Relaxed structures from a DFT study of an ordered monolayer of the amine C4H11N (R-NH2 → RNH2*, R = butyl) on bare TiN(100)

They can include metastable forms, forms that only their symmetry keeps from distorting, and reference structures, such as a clean host or a free molecule. Many lattices were held, and may come from another functional. Learned potentials proposed many of the starting structures, and made any amorphous part.

A slab (8 C, 22 H, 22 N and 20 Ti atoms), relaxed in rev-vdW-DF2 with the first 20 atoms held:
72
Lattice="0 10.77 0 -4.1423 -0.8285 0 0 0 36" pbc="T T F"
Ti -2.071 -0.414 1
N 0 0 1
N -2.485 1.657 1
Ti -0.414 2.071 1
Ti -2.9 3.728 1
N -0.828 4.142 1
N -3.314 5.799 1
Ti -1.243 6.213 1
Ti -3.728 7.87 1
N -1.657 8.285 1
N -2.071 -0.414 3.112
Ti 0 0 3.112
Ti -2.485 1.657 3.112
N -0.414 2.071 3.112
N -2.9 3.728 3.112
Ti -0.828 4.142 3.112
Ti -3.314 5.799 3.112
N -1.243 6.214 3.112
N -3.728 7.87 3.112
Ti -1.657 8.285 3.112
N 0 0.002 5.24
N -2.486 1.654 5.239
Ti -0.419 2.088 5.231
Ti -2.9 3.727 5.239
N -0.829 4.146 5.237
N -3.314 5.799 5.238
Ti -1.244 6.212 5.249
Ti -3.727 7.87 5.239
N -1.655 8.279 5.236
Ti -2.067 10.337 5.232
Ti -0.002 0.002 7.231
Ti -2.486 1.648 7.23
Ti -3.319 5.798 7.222
Ti -0.818 4.133 7.31
Ti -1.656 8.307 7.311
N -2.075 -0.404 7.4
N -0.412 2.058 7.4
N -2.901 3.725 7.397
N -1.244 6.211 7.397
N -3.727 7.871 7.397
N -0.971 3.981 9.618
H -1.993 4.056 9.625
H -1.911 7.107 9.575
N -1.701 8.11 9.628
H -0.729 2.996 9.776
H -3.539 9.077 9.839
H -0.029 5.806 10.041
H -0.748 8.197 9.996
H -1.671 -0.054 10.211
C -2.666 8.832 10.474
C -0.332 4.886 10.585
H -3.548 3.58 10.942
C -2.075 10.112 11.047
H -3.908 0.462 11.126
H -3.029 8.197 11.311
H -2.154 5.703 11.392
H -1.228 9.854 11.711
C -3.107 0.156 11.824
H -2.022 2.047 11.78
C -1.211 5.271 11.775
H -0.2 7.144 12.129
H -1.493 4.359 12.336
C -2.524 1.39 12.51
H -3.59 -0.488 12.583
C -0.54 6.269 12.716
H -3.31 1.98 13.013
H -3.769 4.984 13.134
H -1.776 1.112 13.271
H -2.329 7.271 13.475
C -1.435 6.75 13.857
H -1.781 5.906 14.477
H -0.897 7.449 14.516

A slab (8 C, 22 H, 22 N and 20 Ti atoms), relaxed in rev-vdW-DF2 with the first 20 atoms held:
72
Lattice="5.7992 3.3138 0 -3.3138 5.7992 0 0 0 36" pbc="T T F"
N 0 0 1
Ti -0.414 2.071 1
N 1.657 2.485 1
Ti 3.728 2.9 1
N -0.828 4.142 1
Ti 1.243 4.556 1
N 3.314 4.971 1
Ti -1.243 6.213 1
N 0.828 6.628 1
Ti 2.9 7.042 1
Ti 0 0 3.112
N -0.414 2.071 3.112
Ti 1.657 2.485 3.112
N 3.728 2.9 3.112
Ti -0.828 4.142 3.112
N 1.243 4.557 3.112
Ti 3.314 4.971 3.112
N -1.243 6.213 3.112
Ti 0.828 6.628 3.112
N 2.9 7.042 3.112
Ti -0.435 2.053 5.242
N 1.655 2.485 5.247
Ti 3.748 2.919 5.238
N -0.823 4.141 5.243
Ti 1.263 4.558 5.228
N 3.311 4.975 5.242
Ti -1.265 6.215 5.223
N 0.822 6.629 5.244
Ti 2.899 7.044 5.24
N 2.486 9.111 5.234
Ti 1.654 2.487 7.232
Ti -0.82 4.144 7.226
Ti 0.811 6.637 7.227
Ti 0.013 0.008 7.315
Ti 3.31 4.942 7.319
N -0.408 2.084 7.415
N 3.719 2.889 7.414
N 1.229 4.559 7.391
N -1.231 6.213 7.383
N 2.898 7.045 7.389
H 2.668 6.147 9.381
N 0.096 0.117 9.605
H 0.049 1.135 9.732
N 3.058 5.237 9.67
H -1.697 4.48 9.792
H 4.986 3.039 9.867
H 1.298 4.155 9.995
H 3.944 5.449 10.144
C -2.122 5.316 10.383
H -1.309 6.058 10.468
H 3.169 2.645 10.591
C 2.144 4.541 10.595
C 2.854 3.412 11.33
H 1.721 5.243 11.346
H 2.359 7.457 11.617
H -1.071 3.218 11.748
H 3.778 3.811 11.795
C -2.55 4.789 11.752
H 1.142 2.242 11.946
C 2.008 2.748 12.415
C -1.452 3.986 12.448
H -2.876 5.626 12.4
H -0.034 6.786 12.59
H -0.591 4.643 12.659
H 1.587 3.523 13.081
C 2.815 1.747 13.24
H 3.048 5.929 13.541
C 3.879 6.628 13.737
H 3.629 2.253 13.785
H -1.125 7.021 13.979
H -1.107 2.743 14.215
H -2.279 4.059 14.466

A slab (8 C, 22 H, 22 N and 20 Ti atoms), relaxed in rev-vdW-DF2 with the first 20 atoms held:
72
Lattice="0 10.77 0 -4.1423 -0.8285 0 0 0 36" pbc="T T F"
Ti -2.071 -0.414 1
N 0 0 1
N -2.485 1.657 1
Ti -0.414 2.071 1
Ti -2.9 3.728 1
N -0.828 4.142 1
N -3.314 5.799 1
Ti -1.243 6.213 1
Ti -3.728 7.87 1
N -1.657 8.285 1
N -2.071 -0.414 3.112
Ti 0 0 3.112
Ti -2.485 1.657 3.112
N -0.414 2.071 3.112
N -2.9 3.728 3.112
Ti -0.828 4.142 3.112
Ti -3.314 5.799 3.112
N -1.243 6.214 3.112
N -3.728 7.87 3.112
Ti -1.657 8.285 3.112
N -0.004 0.002 5.238
N -2.488 1.654 5.237
Ti -0.423 2.088 5.23
Ti -2.901 3.728 5.242
N -0.83 4.147 5.247
N -3.314 5.8 5.241
Ti -1.245 6.213 5.248
Ti -3.728 7.87 5.237
N -1.657 8.28 5.231
Ti -2.071 10.335 5.231
Ti -0.008 -0.002 7.229
Ti -2.495 1.646 7.225
Ti -3.317 5.798 7.227
Ti -0.814 4.152 7.318
Ti -1.661 8.301 7.304
N -2.08 -0.405 7.397
N -0.416 2.057 7.39
N -2.898 3.726 7.403
N -1.243 6.213 7.401
N -3.729 7.873 7.394
H -1.058 2.759 9.411
N -1.603 8.186 9.597
N -1.042 3.756 9.679
H -1.649 7.164 9.658
H -2.017 4.045 9.805
H -0.643 8.457 9.829
H -3.363 9.322 9.827
C -2.585 8.859 10.467
H -1.489 -0.077 10.68
H -3.394 2.699 10.73
H -3.774 5.147 10.667
C -0.269 3.919 10.916
H -3.092 8.118 11.114
C -1.959 9.937 11.34
C -0.2 5.363 11.395
H -1.225 5.787 11.416
H -3.774 0.285 11.638
H -0.689 3.302 11.738
H -1.149 9.49 11.947
C -2.978 -0.162 12.258
H -1.899 1.705 12.582
H -3.058 6.718 12.685
H -2.709 4.216 12.779
C -3.728 4.644 12.792
H -3.47 9.835 12.878
C -2.375 0.904 13.17
C -3.679 6.074 13.329
H -0.546 7.345 13.37
H -0.167 4.84 13.488
H -1.604 0.475 13.831
H -3.144 1.368 13.808
H -3.254 6.11 14.344

A slab (4 C, 11 H, 13 N and 12 Ti atoms), relaxed in rev-vdW-DF2 with the first 12 atoms held:
40
Lattice="-3.3138 5.7992 0 -4.1423 -0.8285 0 0 0 36" pbc="T T F"
Ti -2.071 -0.414 1
N 0 0 1
Ti -4.557 1.243 1
N -2.485 1.657 1
N -4.971 3.314 1
Ti -2.9 3.728 1
N -2.071 -0.414 3.112
Ti 0 0 3.112
N -4.557 1.243 3.112
Ti -2.485 1.657 3.112
Ti -4.971 3.314 3.112
N -2.9 3.728 3.112
Ti -2.078 -0.386 5.24
Ti -4.557 1.242 5.239
N -2.486 1.658 5.239
N -4.974 3.319 5.244
Ti -2.897 3.702 5.238
N -3.313 5.793 5.245
Ti -0.002 0 7.236
Ti -4.979 3.32 7.232
Ti -2.476 1.647 7.322
N -4.556 1.245 7.399
N -2.905 3.741 7.41
N -5.386 5.374 7.408
N -2.587 1.798 9.639
H -3.173 2.642 9.634
H -3.889 0.17 9.773
H -1.676 2.074 10.021
H -4.835 5.184 10.126
C -3.185 0.709 10.435
H -6.684 3.783 10.936
C -2.141 -0.256 10.97
H -3.772 1.103 11.288
H -1.473 0.281 11.67
H -4.325 3.093 11.652
C -6.099 4.355 11.681
C -5.093 3.434 12.365
H -6.825 4.72 12.429
H -5.584 2.543 12.79
H -4.568 3.951 13.185

A slab (4 C, 11 H, 13 N and 12 Ti atoms), relaxed in rev-vdW-DF2 with the first 12 atoms held:
40
Lattice="-3.3138 5.7992 0 -4.1423 -0.8285 0 0 0 36" pbc="T T F"
Ti -2.071 -0.414 1
N 0 0 1
Ti -4.557 1.243 1
N -2.485 1.657 1
N -4.971 3.314 1
Ti -2.9 3.728 1
N -2.071 -0.414 3.112
Ti 0 0 3.112
N -4.557 1.243 3.112
Ti -2.485 1.657 3.112
Ti -4.971 3.314 3.112
N -2.9 3.728 3.112
Ti -2.077 -0.389 5.238
Ti -4.557 1.243 5.24
N -2.485 1.655 5.243
N -4.973 3.319 5.247
Ti -2.895 3.699 5.241
N -3.313 5.793 5.241
Ti -4.971 3.314 7.237
Ti -3.315 5.79 7.227
Ti -2.481 1.674 7.325
N -4.56 1.241 7.403
N -2.903 3.739 7.402
N -5.383 5.37 7.406
H -3.712 1.193 9.565
N -2.697 1.348 9.649
H -2.258 0.419 9.677
H -2.67 4.118 10.034
H -4.148 3.366 10.633
C -2.384 2.136 10.85
H -5.431 1.448 10.895
C -3.069 3.495 10.856
H -3.991 -0.413 11.448
H -2.665 1.589 11.774
H -4.661 5.467 12.044
C -2.906 4.193 12.205
C -3.579 5.562 12.233
H -5.971 3.469 12.438
H -3.327 3.553 13.004
H -4.28 -0.557 13.202

A slab (4 C, 11 H, 13 N and 12 Ti atoms), relaxed in rev-vdW-DF2 with the first 12 atoms held:
40
Lattice="-3.3138 5.7992 0 -4.1423 -0.8285 0 0 0 36" pbc="T T F"
Ti -2.071 -0.414 1
N 0 0 1
Ti -4.557 1.243 1
N -2.485 1.657 1
N -4.971 3.314 1
Ti -2.9 3.728 1
N -2.071 -0.414 3.112
Ti 0 0 3.112
N -4.557 1.243 3.112
Ti -2.485 1.657 3.112
Ti -4.971 3.314 3.112
N -2.9 3.728 3.112
Ti -2.075 -0.388 5.239
Ti -4.555 1.241 5.239
N -2.485 1.657 5.237
N -4.973 3.319 5.244
Ti -2.895 3.701 5.239
N -3.311 5.793 5.247
Ti -4.97 3.32 7.23
Ti -7.451 4.967 7.238
Ti -2.495 1.649 7.317
N -4.555 1.244 7.401
N -2.9 3.738 7.408
N -5.381 5.372 7.415
N -2.32 1.695 9.624
H -1.514 2.326 9.625
H -1.979 0.764 9.885
H -4.088 2.766 9.914
C -3.385 2.162 10.523
H -5.946 3.671 10.581
H -3.5 4.888 10.801
H -3.934 1.274 10.876
C -2.62 4.467 11.327
C -2.934 3.017 11.712
H -2.799 -0.271 12.227
H -2.057 2.55 12.202
H -3.74 3.019 12.469
C -6.411 4.511 12.531
H -5.575 4.082 13.107
H -3.126 5.432 13.218

A slab (8 C, 22 H, 30 N and 28 Ti atoms), relaxed in rev-vdW-DF2 with the first 28 atoms held:
88
Lattice="-5.7992 7.4561 0 -5.7992 -3.3138 0 0 0 36" pbc="T T F"
Ti -6.214 -1.243 1
N -4.142 -0.829 1
Ti -2.071 -0.414 1
N 0 0 1
N -6.628 0.828 1
Ti -4.557 1.243 1
N -2.485 1.657 1
N -9.113 2.485 1
Ti -7.042 2.9 1
N -4.971 3.314 1
Ti -2.9 3.728 1
Ti -9.527 4.556 1
N -7.456 4.971 1
Ti -5.385 5.385 1
N -6.214 -1.243 3.112
Ti -4.142 -0.829 3.112
N -2.071 -0.414 3.112
Ti 0 0 3.112
Ti -6.628 0.828 3.112
N -4.557 1.243 3.112
Ti -2.485 1.657 3.112
Ti -9.113 2.485 3.112
N -7.042 2.9 3.112
Ti -4.971 3.314 3.112
N -2.9 3.728 3.112
N -9.527 4.557 3.112
Ti -7.456 4.971 3.112
N -5.385 5.385 3.112
Ti -6.187 -1.235 5.233
N -4.141 -0.824 5.239
Ti -2.093 -0.415 5.232
N -0.004 -0.003 5.248
N -6.635 0.826 5.246
Ti -4.556 1.242 5.241
N -2.479 1.659 5.244
N -9.108 2.488 5.242
Ti -7.019 2.902 5.232
N -4.97 3.31 5.236
Ti -2.924 3.721 5.231
Ti -9.529 4.571 5.226
N -7.456 4.971 5.24
Ti -5.381 5.371 5.226
Ti -6.63 0.828 7.234
Ti -2.479 1.657 7.23
Ti -9.111 2.487 7.228
Ti -11.593 4.139 7.236
Ti -7.455 4.971 7.226
Ti -4.155 -0.83 7.327
Ti -4.982 3.317 7.321
N -6.222 -1.247 7.407
N -2.055 -0.411 7.394
N -8.688 0.418 7.412
N -4.556 1.245 7.404
N -7.053 2.896 7.393
N -9.521 4.546 7.402
N -5.387 5.396 7.401
H -2.862 -0.897 9.6
N -3.887 -0.819 9.627
N -4.915 3.42 9.626
H -3.899 3.333 9.75
H -5.745 1.524 9.927
H -7.562 3.282 9.905
H -5.157 4.392 9.852
H -6.449 -1.148 9.99
H -4.094 0.125 9.97
H -10.292 4.669 9.952
C -4.487 -1.834 10.513
C -5.655 2.476 10.486
C -7.05 2.978 10.838
C -5.903 -1.44 10.909
H -0.957 -0.106 10.922
H -7.958 1.03 10.861
H -9.835 2.722 11.115
H -2.823 1.607 11.212
H -3.872 -1.992 11.423
H -5.1 2.26 11.421
C -7.865 1.894 11.546
H -6.971 3.877 11.481
H -5.865 -0.548 11.564
C -0.865 0.754 11.616
C -9.253 2.361 11.98
C -2.253 1.207 12.069
H -7.306 1.525 12.427
H -6.088 -2.926 12.486
H -2.837 0.384 12.509
H -4.024 4.862 12.458
H -9.186 3.192 12.701
H -2.184 2.013 12.819

A slab (8 C, 22 H, 30 N and 28 Ti atoms), relaxed in rev-vdW-DF2 with the first 28 atoms held:
88
Lattice="-5.7992 7.4561 0 -5.7992 -3.3138 0 0 0 36" pbc="T T F"
Ti -6.214 -1.243 1
N -4.142 -0.829 1
Ti -2.071 -0.414 1
N 0 0 1
N -6.628 0.828 1
Ti -4.557 1.243 1
N -2.485 1.657 1
N -9.113 2.485 1
Ti -7.042 2.9 1
N -4.971 3.314 1
Ti -2.9 3.728 1
Ti -9.527 4.556 1
N -7.456 4.971 1
Ti -5.385 5.385 1
N -6.214 -1.243 3.112
Ti -4.142 -0.829 3.112
N -2.071 -0.414 3.112
Ti 0 0 3.112
Ti -6.628 0.828 3.112
N -4.557 1.243 3.112
Ti -2.485 1.657 3.112
Ti -9.113 2.485 3.112
N -7.042 2.9 3.112
Ti -4.971 3.314 3.112
N -2.9 3.728 3.112
N -9.527 4.557 3.112
Ti -7.456 4.971 3.112
N -5.385 5.385 3.112
Ti -6.19 -1.24 5.235
N -4.143 -0.831 5.242
Ti -2.096 -0.421 5.231
Ti -8.702 0.427 5.223
N -6.628 0.829 5.237
Ti -4.555 1.231 5.225
N -2.481 1.66 5.244
N -9.115 2.489 5.234
Ti -7.065 2.899 5.233
N -4.977 3.311 5.247
Ti -9.527 4.557 5.243
N -7.45 4.973 5.246
Ti -5.362 5.393 5.23
N -0.006 -0.001 5.25
Ti -0.008 0.001 7.238
Ti -6.632 0.831 7.223
Ti -2.487 1.662 7.229
Ti -4.974 3.316 7.234
Ti -7.454 4.973 7.235
Ti -4.133 -0.834 7.327
Ti -9.107 2.465 7.32
N -6.225 -1.241 7.411
N -2.062 -0.412 7.402
N -4.561 1.259 7.391
N -7.032 2.901 7.403
N -2.899 3.715 7.387
N -9.529 4.555 7.407
N -5.395 5.382 7.41
H -4.711 0.4 9.518
N -4.29 -0.532 9.635
N -9.118 2.557 9.614
H -9.878 3.241 9.707
H -8.249 3.053 9.84
H -7.749 0.126 9.853
H -8.068 5.174 9.884
H -5.023 -1.153 9.996
H -2.382 0.177 10.092
H -4.289 4.085 10.138
C -3.153 -0.457 10.568
C -9.31 1.438 10.555
C -8.024 0.653 10.787
C -8.379 5.621 10.849
H -7.199 1.357 11.016
H -6.652 -1.773 11.304
H -6.403 3.671 11.277
H -9.184 4.973 11.253
H -6.364 6.195 11.371
H -3.443 0.021 11.526
H -9.685 1.808 11.531
H -3.218 2.293 11.722
C -7.201 5.627 11.822
C -2.37 2.97 11.938
C -6.905 -1.163 12.188
C -6.738 4.214 12.178
H -6.045 -0.506 12.406
H -7.559 3.634 12.634
H -7.484 6.169 12.743
H -8.443 0.204 12.859
H -5.898 4.223 12.89
H -1.227 1.463 13.039

A slab (8 C, 22 H, 30 N and 28 Ti atoms), relaxed in rev-vdW-DF2 with the first 28 atoms held:
88
Lattice="-5.7992 7.4561 0 -5.7992 -3.3138 0 0 0 36" pbc="T T F"
Ti -6.214 -1.243 1
N -4.142 -0.829 1
Ti -2.071 -0.414 1
N 0 0 1
N -6.628 0.828 1
Ti -4.557 1.243 1
N -2.485 1.657 1
N -9.113 2.485 1
Ti -7.042 2.9 1
N -4.971 3.314 1
Ti -2.9 3.728 1
Ti -9.527 4.556 1
N -7.456 4.971 1
Ti -5.385 5.385 1
N -6.214 -1.243 3.112
Ti -4.142 -0.829 3.112
N -2.071 -0.414 3.112
Ti 0 0 3.112
Ti -6.628 0.828 3.112
N -4.557 1.243 3.112
Ti -2.485 1.657 3.112
Ti -9.113 2.485 3.112
N -7.042 2.9 3.112
Ti -4.971 3.314 3.112
N -2.9 3.728 3.112
N -9.527 4.557 3.112
Ti -7.456 4.971 3.112
N -5.385 5.385 3.112
Ti -6.21 -1.256 5.226
N -4.138 -0.826 5.241
Ti -2.049 -0.414 5.229
N -6.632 0.825 5.248
Ti -4.559 1.257 5.225
N -2.485 1.658 5.232
N -9.107 2.487 5.247
Ti -7.017 2.907 5.234
N -4.97 3.318 5.244
Ti -2.921 3.728 5.231
Ti -9.55 4.548 5.23
N -7.462 4.968 5.248
Ti -5.384 5.384 5.243
N -5.799 7.452 5.235
Ti -4.14 -0.834 7.223
Ti -6.623 0.828 7.235
Ti -2.481 1.658 7.215
Ti -9.106 2.488 7.236
Ti -7.46 4.968 7.238
Ti -0.012 -0.001 7.322
Ti -4.986 3.325 7.333
N -6.217 -1.23 7.395
N -2.082 -0.418 7.381
N -8.683 0.417 7.39
N -4.548 1.226 7.392
N -7.05 2.896 7.405
N -9.519 4.56 7.416
N -5.386 5.386 7.416
N -5.763 -3.182 9.633
H -4.508 2.037 9.595
N -4.594 3.06 9.636
H -3.635 3.434 9.612
H -2.614 0.34 9.686
H -5.82 -2.174 9.823
H -10.587 3.996 9.786
H -6.858 5.853 10.03
H -7.308 3.398 10.088
H -5.046 0.012 10.519
C -6.684 6.835 10.507
C -2.223 0.084 10.689
H -6.723 1.858 10.711
H -3.305 -1.766 10.854
C -6.722 2.948 10.912
C -5.293 3.471 10.863
H -5.292 4.571 10.9
H -2.084 1.032 11.246
C -3.234 -0.811 11.409
C -4.621 -0.183 11.521
H -9.437 3.173 11.533
H -6.232 6.644 11.502
H -4.749 3.123 11.768
H -5.324 -0.84 12.061
H -4.584 0.777 12.063
H -8.852 1.612 12.147
C -8.821 2.701 12.317
C -7.386 3.217 12.262
H -2.857 -1.066 12.417
H -7.368 4.302 12.472
H -6.792 2.741 13.064
H -9.3 2.904 13.288
